Simulation summary

formula  symmetry  case  method  remark  result
CuSnAsSe  R3m  -  r²SCAN  -  near-Fermi-level density of states (DOS, window half-width ≈ 0.2 eV) 0.074 states/eV per atom
Y$_{2}$GaBP$_{4}$  Pm, monoclinic  -  rev-vdW-DF2  -  near-Fermi-level density of states (DOS, window half-width ≈ 0.2 eV) 0.193 states/eV per atom
PdPtSe$_{4}$  C2/m, monoclinic  +1.5% equibiaxial strain in (100), other strain components zero  HSE06+D3(BJ)  -  near-Fermi-level density of states (DOS, window half-width ≈ 0.2 eV) 0.223 states/eV per atom; strain energy per atom 7.033 meV/atom; average of the two in-plane principal stresses (tension taken as positive) 3.858 GPa
ordered Zn$_{2}$Ga$_{0.5}$Al$_{0.5}$  Pmmm, orthorhombic  -  PBEsol  -  near-Fermi-level density of states (DOS, window half-width ≈ 0.2 eV) 0.280 states/eV per atom; free-carrier plasma energy averaged over all directions 10.33 eV; orientation-averaged ρλ product 7.064 10⁻¹⁶ Ω m²
SrNd$_{3}$N  Pm-3m, cubic  -  PBEsol+U+SOC  -  near-Fermi-level density of states (DOS, window half-width ≈ 0.2 eV) 1.154 states/eV per atom; maximum spin magnetic moment on a single atom 2.977 μB; maximum absolute m$_{orb}$ over all atomic sites 3.809 μB
FeReB$_{2}$  Amm2, orthorhombic  -  r2SCAN+rVV10  -  near-Fermi-level density of states (DOS, window half-width ≈ 0.2 eV) 0.442 states/eV per atom; average Fermi velocity 4.148 10⁵ m/s; spin polarisation in the vicinity of the Fermi level -17.96 %; maximum spin magnetic moment on a single atom 2.145 μB
ZnRu$_{3}$V$_{2}$  P4/mmm, tetragonal  uniaxially strained by -2.4% along [001]  BEEF-vdW  -  near-Fermi-level density of states (DOS, window half-width ≈ 0.2 eV) 0.758 states/eV per atom
RhMoZrHf  F-43m, cubic  -  HSE06  -  near-Fermi-level density of states (DOS, window half-width ≈ 0.2 eV) 0.499 states/eV per atom; average Fermi velocity 5.804 10⁵ m/s; G$_{VRH}$ 83.45 GPa; Young's modulus (Voigt–Reuss–Hill average) 216.9 GPa; C11 352.4 GPa; C12 94.70 GPa
Sc$_{2}$MgSe  R-3m, rhombohedral  -  PBEsol  -  near-Fermi-level density of states (DOS, window half-width ≈ 0.2 eV) 0.721 states/eV per atom; average Fermi velocity 2.831 10⁵ m/s; G$_{VRH}$ 30.36 GPa; Young's modulus (Voigt–Reuss–Hill average) 77.07 GPa; C11 108.6 GPa; C12 24.42 GPa
MgTaGe  P4/nmm  -  MS1  -  near-Fermi-level density of states (DOS, window half-width ≈ 0.2 eV) 0.379 states/eV per atom
ZrLaBa$_{2}$O$_{6}$  C2/m, monoclinic  [010] axis strained by -2.4%, remaining dimensions unchanged  optB86b-vdW  -  near-Fermi-level density of states (DOS, window half-width ≈ 0.2 eV) 0.993 states/eV per atom
Ga$_{4}$InRhY  P4/mmm, tetragonal  -  HSE03+SOC  doubtful: differences from other cells or methods may come from unequal k-meshes, smearings or other settings  near-Fermi-level density of states (DOS, window half-width ≈ 0.2 eV) 0.269 states/eV per atom
Pt$_{3}$Ir  Pm-3m, cubic  lattice parameters set to IrRh$_{3}$ values  AM05  -  near-Fermi-level density of states (DOS, window half-width ≈ 0.2 eV) 1.292 states/eV per atom
AlZnRh$_{2}$  P4/mmm, tetragonal  -  HSE06  -  near-Fermi-level density of states (DOS, window half-width ≈ 0.2 eV) 0.239 states/eV per atom; average Fermi velocity 8.521 10⁵ m/s; G$_{VRH}$ 106.4 GPa; Young's modulus (Voigt–Reuss–Hill average) 271.5 GPa; C11 335.2 GPa; C12 137.2 GPa
GaAu$_{2}$Mn  Fm-3m, cubic  lattice parameters set to MnCu$_{2}$Ga values  LDA  -  near-Fermi-level density of states (DOS, window half-width ≈ 0.2 eV) 0.470 states/eV per atom; average Fermi velocity 6.097 10⁵ m/s; spin polarisation in the vicinity of the Fermi level -31.21 %; maximum spin magnetic moment on a single atom 2.859 μB
PbSiGe$_{2}$  C2/m, monoclinic  -  AM05  -  near-Fermi-level density of states (DOS, window half-width ≈ 0.2 eV) 0.082 states/eV per atom
Al$_{2}$ZnPtLa  I4mm, tetragonal  lattice parameters set to SrPtZnAl$_{2}$ values  WC  -  near-Fermi-level density of states (DOS, window half-width ≈ 0.2 eV) 0.614 states/eV per atom
BiCdCs  P4/nmm, tetragonal  strained +1.8% in shear between [100] and [001]  r²SCAN  -  near-Fermi-level density of states (DOS, window half-width ≈ 0.2 eV) 0.097 states/eV per atom; strain energy per atom 0.175 meV/atom; shear stress 0.083 GPa
TaRuIrAl  Pmmm  -  PBEsol+SOC  -  near-Fermi-level density of states (DOS, window half-width ≈ 0.2 eV) 0.495 states/eV per atom
CSi5  I-4m2  -  PBEsol  -  near-Fermi-level density of states (DOS, window half-width ≈ 0.2 eV) 0.066 states/eV per atom
PtIrMo  I4mm, tetragonal  -  rSCAN  -  near-Fermi-level density of states (DOS, window half-width ≈ 0.2 eV) 0.719 states/eV per atom; average Fermi velocity 5.231 10⁵ m/s
Pt$_{2}$ZrSSe$_{5}$  P3m1, trigonal  uniaxially strained by +2.25% along [0001]  LDA  -  near-Fermi-level density of states (DOS, window half-width ≈ 0.2 eV) 0.124 states/eV per atom
L21 AlCu$_{2}$Ti  -  +2% equibiaxial strain in (110)  HISS  -  near-Fermi-level density of states (DOS, window half-width ≈ 0.2 eV) 0.332 states/eV per atom; average Fermi velocity 6.499 10⁵ m/s; strain energy per atom 9.183 meV/atom; average of the two in-plane principal stresses (tension taken as positive) 5.168 GPa
Sc$_{4}$SbS$_{4}$  I4/m, tetragonal  lattice parameters set to Sc$_{4}$AsS$_{4}$ values  HSE06  -  near-Fermi-level density of states (DOS, window half-width ≈ 0.2 eV) 0.216 states/eV per atom